r²SCAN predicts that orthorhombic Zr3SbN [Cmcm, orthorhombic] has a density of 7.46 g/cm³, an energy above competing phases of 5 meV/atom, a cohesive energy of 6.10 eV/atom and a states at Fermi level of 0.40 per eV per atom.

r²SCAN gives hexagonal Ba3ZrTi2O9 [P6_3/mmc, hexagonal] a density of 5.88 g/cm³, an energy above competing phases of 5 meV/atom and a cohesive energy of 6.58 eV/atom.

r²SCAN gives Ti8W2Os [C2/m] a density of 8.76 g/cm³, an energy above competing phases of 38 meV/atom, a cohesive energy of 5.74 eV/atom and a states at Fermi level of 1.04 per eV per atom.

r²SCAN predicts that monoclinic YAl3N4 [Cm, monoclinic] has a density of 3.84 g/cm³, an energy above competing phases of 276 meV/atom and a cohesive energy of 5.69 eV/atom.